Calculated properties

compound  space group  functional  cell volume per atom [A^3/atom]
Na2Ge(OH)6  P-3  r2SCAN meta-GGA  9